First-principles data

Neutral V_Sb (site 3 of 3) in monoclinic BiSb3Se2Te4 (Cm) (30-atom cell, from the pure elements) was studied in PBE+D3 (remark: doubtful: it includes the strain energy of another functional's geometry), where its energy of formation equals 1.95 eV.
A neutral Pt-on-Zr antisite in Zr3PtS8 (R-3m) (24-atom cell, from the pure elements) was studied in DFT (PBEsol) (remark: doubtful: it includes the strain energy of another functional's geometry), where its energy of formation equals 3.92 eV.
Neutral In_i in trigonal ordered CuIn0.5Ga0.5O2 (P-3m1) (32-atom cell, from the pure elements) was studied in DFT (PBEsol), where its energy of formation equals 3.09 eV.
Neutral O_i in rhombohedral Al2CTe (R3m) (64-atom cell, from the pure elements) was studied in SevenNet-l3i5+D3(BJ) (machine-learned potential), where its energy of formation equals -1.96 eV.